Simulation summary

WSeS in P-3m1 by rev-vdW-DF2 -> cell volume per atom 19.2 Å³/atom
MnZn<sub>4</sub>S<sub>5</sub> in P3m1, (11-20) biaxial strain, ε = -1.6% by DFT (PBE) (remark: doubtful: the gap is so narrow that the bands may be inverted) -> hole eff. mass (directional harmonic avg.) 0.673 m_e
CoNi<sub>3</sub>Ge<sub>2</sub>Si<sub>2</sub> in Pm by TPSS -> near-Fermi-level density of states (DOS, window half-width ≈ 0.2 eV) 0.296 states/eV per atom
hexagonal Ni<sub>2</sub>Si by LAK -> near-Fermi-level density of states (DOS, window half-width ≈ 0.2 eV) 0.563 states/eV per atom